PBEsol on HSE06 geometries predicts that the (Al$_{\mathrm{Hf}}$–V$_{\mathrm{O}}$) defect complex in o-hafnium(IV) oxide (No. 29) (charge +2, spin 1/2, on the O site with 4 Hf at a mean 2.18 Å, about C1 symmetry, nucleus: Hf with 6 O at 2.00 to 2.20 Å, 3.24 Å from the atom with the most spin) (remark: the electron may be partly the host's own) has a net unpaired spin inside the atomic Voronoi polyhedron of -0.003 electrons.

PBEsol on HSE06 geometries predicts that the (P$_{\mathrm{Si}}$–F$_{\mathrm{i}}$) defect complex in 4H-carborundum (4H polytype, charge +1, spin 1/2, on the quasi-cubic site of Si, about C1 symmetry, nucleus: Si with 4 C at 1.86 to 1.90 Å, 1.9 Å from the atom with the most spin) (remark: this charge is never the stable one) has a net unpaired spin inside the atomic Voronoi polyhedron of 0.003 electrons.